Calculated properties

compound, symmetry, method, net magnetization [μ_B/atom]
AgNiMn3O8, R-3m, r2SCAN+U, 0.8